DFT results

Crystal, System, Method, Remark, "Cl 2p3/2 binding energy (referenced to the vacuum level of the adsorbate-free surface, calibrated to one measured line) [eV]"
bare Si(100) slab with p(2×2) dimer buckling, "Cl atom (bonded to Si of the surface) of the adsorbed product of the step SiCl3* → SiCl2* + Cl* (earlier: Si2Cl6 dissociates at its bond to SiCl3; SiCl3 = trichlorosilyl), 0.85 nm⁻² coverage", HSE06 ΔSCF on r²SCAN+rVV10 geometries, "its lab check passed, but had no case like this; the product may have lower forms", 203.93
bare m-HfO2(001) surface, "Cl atom (bonded to Ti, and to 2 Hf of the surface) of intact adsorbed TiCl4, 0.95 nm⁻² coverage", r²SCAN ΔSCF on r²SCAN+rVV10 geometries, "its lab check passed, but had no case like this; the surface is metastable, as it has a lower form; at best metastable, as a reacted form is lower", 204.92